When Co2RhAl3 in No. 164 is calculated with DFT-PBEsol, the volume is 11.9 Å³ per atom.

We ran DFT-PBEsol on HfVN2 in R3m and found that its volume is 12.5 Å³ per atom.